First-principles data

Task: estimate the DFT-LDA result for Sc4CuAgGa6 in Fmm2 (remark: doubtful: it includes the strain energy of another functional's geometry).
Answer: E_mix (ref. Sc2CuGa3 and Sc2AgGa3, both Pmm2) 3.383 meV per atom